First-principles data

Within SevenNet-l3i5+D3(BJ) (machine-learned potential), defect chalcopyrite zinc indium telluride is found to have an average volume per atom of 32.9 Å3/atom.